Computed values

We ran HSE06 hybrid DFT on C14H18N2OS (space group P-1) and found that its calculated band gap is 4.24 eV.
When ScFeAl (space group Amm2) is calculated with r2SCAN meta-GGA, the plasma energy is 2.37 eV, the Fermi velocity v_F (rms) is 3.06 ×10⁵ m/s, the product of resistivity and mean free path is 29.3 ×10⁻¹⁶ Ω m², the minimum plasma frequency is 2.08 eV, the plasma frequency along the direction where it is highest is 2.58 eV and the product of resistivity and electron mean free path along the most favourable axis is 24.4 ×10⁻¹⁶ Ω m².
When Ni2HfGe (space group Cmcm) is calculated with r2SCAN meta-GGA, the nickel electric field gradient (V_zz) is -2.08 ×10²¹ V/m², the η of the EFG at Ni is 0.69, the absolute value of the nuclear quadrupole coupling constant of nickel is 8.13 MHz, the highest pure quadrupole resonance frequency of nickel is 4.37 MHz, the hafnium electric field gradient (V_zz) is -7.31 ×10²¹ V/m² and the η of the EFG at Hf is 0.26.
We ran r2SCAN meta-GGA on Al3Ag5 (space group C2/m) and found that its modulus of rigidity (G) is 32.9 GPa, its Young's modulus E is 89.4 GPa, its Poisson coefficient is 0.36, its mass density is 7.82 g cm⁻³, its K is 106 GPa and its universal elastic anisotropy index is 2.4.